formula, symmetry, system, functional, remark, result
CoPtNiAl3, C2/m, -, DFT-PBEsol, -, average DOS within approximately ±0.4 eV of the Fermi level 0.514 states/eV per atom; near-EF spin polarization -6.60 %; maximum local spin moment 0.413 μB
Ti3C2F, P-4m2, "N substituting for C, 1 in 8", DFT-r2SCAN, -, average DOS within approximately ±0.4 eV of the Fermi level 0.642 states/eV per atom
Ti3Cr3C2N4, P3m1, -, DFT (LDA), doubtful, average DOS within approximately ±0.4 eV of the Fermi level 0.701 states/eV per atom; near-EF spin polarization 20.21 %; maximum local spin moment 1.625 μB
RhRu3, P-6m2, -, LAK, -, average DOS within approximately ±0.4 eV of the Fermi level 0.858 states/eV per atom
Mg3Zr3Tl2, Amm2, "Nb replacing Zr (NbZr) (site 1 of 2), Nb doping level: 8.33%", LAK, -, average DOS within approximately ±0.4 eV of the Fermi level 0.616 states/eV per atom
Hf3ZrN4, Pmmm, "neutral Hf vacancy (VHf) (site 1 of 2), supercell size: 32 atoms", DFT-r2SCAN, -, average DOS within approximately ±0.4 eV of the Fermi level 0.275 states/eV per atom
TaV2Mn3Sn2, Amm2, -, DFT-PBE, -, average DOS within approximately ±0.4 eV of the Fermi level 0.929 states/eV per atom; near-EF spin polarization 9.10 %; maximum local spin moment 1.729 μB
YGa3, P6_3/mmc, "neutral Y vacancy (VY), supercell size: 24 atoms", DFT-PBE, -, average DOS within approximately ±0.4 eV of the Fermi level 0.395 states/eV per atom